First-principles data

Compound, Space group, Case, Functional, Remark, Result
hexagonal Ba3(BO3)P, No. 194, p-type conduction, HSE06 + SOC, -, (PF/τ)_max (900 K) 51 ×10¹⁰ W/(m K² s)
monoclinic Ba5Bi2O10, No. 9, p-type conduction, HSE06 + SOC, "The holes are so heavy that they may hop rather than move in bands, which the calculation assumes", (PF/τ)_max (300 K) 2.5 ×10¹⁰ W/(m K² s); (PF/τ)_max (600 K) 3.8 ×10¹⁰ W/(m K² s); (PF/τ)_max (900 K) 3.6 ×10¹⁰ W/(m K² s)
Ti3GaC2 MAX phase, -, p-type conduction, HSE06 + SOC, -, (PF/τ)_max (300 K) 2.0 ×10¹⁰ W/(m K² s); (PF/τ)_max (600 K) 6.5 ×10¹⁰ W/(m K² s); (PF/τ)_max (900 K) 11 ×10¹⁰ W/(m K² s)
BaTi2O5, Pnma, electrons, r2SCAN + SOC, -, (PF/τ)_max (600 K) 17 ×10¹⁰ W/(m K² s)
monoclinic LiLaP4O12 (lithium lanthanum polyphosphate), No. 15, n-type carriers, HSE06 + SOC, -, (PF/τ)_max (300 K) 3.0 ×10¹⁰ W/(m K² s); (PF/τ)_max (600 K) 7.6 ×10¹⁰ W/(m K² s); (PF/τ)_max (900 K) 10 ×10¹⁰ W/(m K² s)
orthorhombic CsSnPS4, No. 62, n-type carriers, HSE06 + SOC, -, (PF/τ)_max (300 K) 18 ×10¹⁰ W/(m K² s); (PF/τ)_max (600 K) 29 ×10¹⁰ W/(m K² s); (PF/τ)_max (900 K) 38 ×10¹⁰ W/(m K² s)
W3MoSe4S4, P-6m2, electrons, r2SCAN + SOC, "The undoped crystal's own electrons and holes change the coefficient by 10 μV/K or more up to 10¹⁹ per cm³ at 900 K, and the second set's often at heavier doping and lower temperature too. Those values hang on the gap, and on giving electrons and holes the same relaxation time. r2SCAN usually makes a gap too narrow. HSE06 gives these bands a gap of 0.95 eV", largest ratio of power factor to scattering time at 600 K with a thermopower of at least 100 μV/K in magnitude 22 ×10¹⁰ W/(m K² s)
monoclinic TaSe3 (tantalum triselenide), No. 11, p-type conduction, r2SCAN + SOC, "The undoped crystal's own electrons and holes change the coefficient by 10 μV/K or more up to 10²⁰ per cm³ at 300 K, up to 10²¹ at 600 K and up to 10²¹ at 900 K, and the second set's often at heavier doping and lower temperature too. Those values hang on the overlap, and on giving electrons and holes the same relaxation time. r2SCAN can close a real gap. HSE06 gives these bands no gap", (PF/τ)_max (900 K) 6.2 ×10¹⁰ W/(m K² s)